Computed values

| Crystal | Space group | System | Theory | Result | lab value |
|---|---|---|---|---|---|
| Al3PAsSb | #156 | - | RPBE | hole mass (harmonic mean over directions) 0.245 m_e | - |
| 8H-silicon carbide | - | +1.5% (0001) biaxial strain | PBE | hole mass (harmonic mean over directions) 0.500 m_e; energy relative to the unstrained cell 7.472 meV/atom; mean in-plane stress, positive in tension 8.123 GPa | unstrained SiC (4H, P63mc): hole mass = 1 m_e (density-of-states) |
| zinc metastannate (ZnSnO3) | #160 | +2.4% (0001) biaxial strain | rev-vdW-DF2 | lowest optical phonon at the zone centre (negative if imaginary) 116.4 cm⁻¹ | - |
| Hf2Sn2S7Se | Cm | -1% biaxial strain in the (001) plane | HSE06@PBE | calculated smallest direct gap 0.834 eV | - |